{"compound": "NiSi2/Si (type A, 1/3 P in plane 0, doping 3 × 10²⁰ cm⁻³)", "method": "r2SCAN", "Schottky barrier height for electrons [eV]": 0.223, "Fermi-level penetration into the slab's own bands [eV]": 0.00, "log10 of the p-type specific contact resistance [Ω cm²]": -8.46}
{"compound": "Y3Si5 on Si, La first, 3/3 Sn in plane 1, doped to 3 × 10²⁰ cm⁻³", "method": "PBE", "Schottky barrier height for electrons [eV]": 0.0880, "ideal work of adhesion [J/m²]": 2.43, "Fermi-level penetration into the slab's own bands [eV]": 0.00, "log10 of the p-type specific contact resistance [Ω cm²]": -8.55}
{"compound": "lanthanum overlayer separated from the (110) surface of GaAs by 3 planes of ZnSe", "method": "LDA", "Schottky barrier height for electrons [eV]": 0.732, "ideal work of adhesion [J/m²]": 1.18}
{"compound": "titanium overlayer separated from the (110) surface of GaP by 3 planes of ZnS", "method": "PBE", "Schottky barrier height for electrons [eV]": 1.56, "base-10 logarithm of the density of mid-gap states [per eV and cm²]": 13.00, "ideal work of adhesion [J/m²]": 0.946}